Simulation summary

compound	functional	remark	result
cyclo[CH(SiI3)CHCHCHCH] adsorbed on Mo/Si-terminated tetragonal MoSi2(110)	rev-vdW-DF2	some starts fell apart, so it may be short-lived	shortest I–Mo bond length between adsorbate and surface 2.82 Å; shortest adsorbate-surface Si-Si bond length 2.58 Å; longest intra-adsorbate I-Si bond length 2.78 Å; intramolecular Si–C bond length of the adsorbed species 1.98 Å; longest C-C bond length in the adsorbate 1.49 Å
surface-bound SiH₂I₂ on silicon-terminated Mo₅Si₃(110)	rev-vdW-DF2	some starts fell apart, so it may be short-lived	shortest I–Mo bond length between adsorbate and surface 2.83 Å; shortest adsorbate-surface Si-Si bond length 2.42 Å; intramolecular I–Si bond length of the adsorbed species 2.76 Å; intramolecular Si–H bond length of the adsorbed species 1.50 Å